Calculated properties

| Formula | Space group | System | Functional | Remark | Defect formation enthalpy ΔH_f [eV] |
|---|---|---|---|---|---|
| HfTi2MoN4 | P-3m1 | neutral N vacancy (next to 3 Mo and 3 Ti), 32-atom cell, from the pure elements | r²SCAN+SOC | - | 3.31 |
| Hf2FePtSb2 | I-42d, tetragonal | neutral Hf-on-Fe antisite defect, 24-atom cell, from the pure elements | SevenNet-l3i5 (machine-learned potential) | - | 2.98 |
| MgCu2GeSe4 | I-42m, tetragonal | neutral Cu-on-Mg antisite defect, 32-atom cell, from the pure elements | DFT (r2SCAN) | - | 2.30 |
| PtNi3GeSi3 | R3, rhombohedral | neutral Pt vacancy, 32-atom cell, from the pure elements | DFT-PBEsol | - | 0.98 |
| In3AlP3As | Cm, monoclinic | neutral As vacancy (site 2 of 2), 32-atom cell, from the pure elements | PBEsol+D3(BJ) | doubtful: it includes the strain energy of another functional's geometry | 3.19 |
| Rh2CuAl | P4/mmm, tetragonal | neutral Al-on-Rh antisite defect, 32-atom cell, from the pure elements | BEEF-vdW | doubtful: it includes the strain energy of another functional's geometry | -0.28 |
| rock-salt ScN | - | neutral N vacancy, 32-atom cell, N-rich | DFT-PBEsol | - | 3.57 |
| TaW5Mo2 | Pbam | neutral W vacancy (site 3 of 3), 32-atom cell, from the pure elements | TM | doubtful: it includes the strain energy of another functional's geometry | 4.15 |
| Hf2ZrAl | P4/mmm, tetragonal | neutral Hf-on-Zr antisite defect, 32-atom cell, from the pure elements | optPBE-vdW | doubtful: it includes the strain energy of another functional's geometry | 0.07 |
| In2GaTe3 | P-3m1, trigonal | neutral Te-on-Ga antisite defect, 24-atom cell, from the pure elements | LAK | doubtful: it includes the strain energy of another functional's geometry | 1.16 |
| ZrPtS3Te | P3m1 | neutral Te vacancy, 24-atom cell, from the pure elements | rVV10 | - | 1.54 |
| Ba2ZnReO6 | Fm-3m, cubic | neutral Ba vacancy, 40-atom cell, from the pure elements | DFT (r2SCAN) | doubtful | 5.14 |
| PdAgTl2Cl6 | Fm-3m, cubic | neutral Ag vacancy, 40-atom cell, from the pure elements | r²SCAN+SOC | doubtful: it includes the strain energy of another functional's geometry | 0.45 |
| Rb2ReFCl5 | I4mm, tetragonal | neutral Rb vacancy, 36-atom cell, from the pure elements | r²SCAN+rVV10 | doubtful: it includes the strain energy of another functional's geometry | 4.75 |
| Y3AlO | Pm-3m, cubic | neutral O vacancy, 40-atom cell, from the pure elements | MACE-MPA-0 (machine-learned potential) | - | 6.73 |
| Sc6PtSn2 | P31m | neutral Sc vacancy (13-fold site), 27-atom cell, from the pure elements | DFT (r2SCAN) | - | 1.82 |
| MgRuIrSn | F-43m | neutral Ru-on-Mg antisite, 32-atom cell, from the pure elements | PET-OMat-S (machine-learned potential) | - | 1.57 |
| Cs2NbCl4I2 | I4/mmm, tetragonal | neutral Nb vacancy, 36-atom cell, from the pure elements | DFT (r2SCAN) | - | 5.40 |
| RuAuZn2 | P4/mmm, tetragonal | neutral Zn-on-Au antisite defect, 32-atom cell, from the pure elements | DFT-PBEsol | - | 0.00 |
| Mo2V2S5Te3 | P3m1, trigonal | neutral vanadium-on-Mo antisite defect (next to 6 Te), 36-atom cell, from the pure elements | MACE-MPA-0 (machine-learned potential) | doubtful: it includes the strain energy of another functional's geometry | -0.02 |
| Ti3TaAl8 | Amm2, orthorhombic | neutral Ti vacancy (site 1 of 3), 36-atom cell, from the pure elements | SCAN | doubtful: it includes the strain energy of another functional's geometry | 1.98 |
| BaCaMgZn | F-43m, cubic | neutral C interstitial, 32-atom cell, from the pure elements | DFT-PBEsol | - | 1.49 |
| Pt2Au13 | P-1, triclinic | neutral Au vacancy (site 6 of 7), 30-atom cell, Au-rich | PET-OMAD-S (machine-learned potential) | - | 0.78 |
| V2PdCu | P4/mmm | neutral Pd-on-V antisite, 32-atom cell, from the pure elements | DFT (r2SCAN) | - | -0.11 |
| Mg3Pb4S3Se4 | R3m, rhombohedral | neutral Pb-on-Mg antisite defect (site 3 of 3), 42-atom cell, from the pure elements | PET-OMat-S (machine-learned potential) | - | 1.58 |
| CrNi14Cu | P4/mmm, tetragonal | neutral Cr-on-Ni antisite defect (site 1 of 5), 32-atom cell, from the pure elements | SevenNet-l3i5 (machine-learned potential) | - | -0.65 |
| MgCu5 | R32 | neutral H interstitial, 24-atom cell, Mg-rich | DFT-PBEsol | doubtful | 0.10 |
| Hf2TaSe4Te2 | P3m1, trigonal | neutral Se vacancy (site 3 of 4), 36-atom cell, from the pure elements | r²SCAN+D3(BJ) | - | 4.19 |
| Ga3PAs2 | Pm, monoclinic | neutral As vacancy (site 3 of 4), 24-atom cell, from the pure elements | PET-MAD-S 1.6 (machine-learned potential) | - | 3.49 |
| Fr2ZnSe2 | Ibam, orthorhombic | neutral Se vacancy, 30-atom cell, from the pure elements | MS1 | doubtful: it includes the strain energy of another functional's geometry | 3.42 |
| Nb2CrIr9 | P4/mmm | neutral Ir vacancy (site 3 of 4), 48-atom cell, from the pure elements | SevenNet-l3i5 (machine-learned potential) | - | 2.18 |
| CsRb3Cu2As2 | Pm, monoclinic | neutral As-on-Cu antisite defect, 32-atom cell, from the pure elements | DFT-PBEsol | - | 0.04 |